Task: estimate the HSE06 ΔSCF on r²SCAN+rVV10 geometries result for a surface Zn atom (bonded to 3 O, and to C of the adsorbate; 1.0 Å below the adsorbate-free surface's top heavy atom) beside reacted ZnEt2 (split into C2H5Zn (on O) and C2H5 (on Zn)) on hydroxyl-terminated wurtzite ZnO(0001) with bridging OH at a surface density of 5.6 nm⁻² (adsorbed at a surface density of 0.92 × 10¹⁴ per cm²) (remark: its lab check passed, but had no case like this; the slab has an unscreened polarization field; the slab's own field lowers the top's lines by roughly 0.2 eV against the substrate's; its calibration, in a metal, may not carry over; other products may be lower).
Answer: core-level Zn 2p3/2 binding energy (from the vacuum level of the adsorbate-free surface, calibrated to one measured line) 1023.99 eV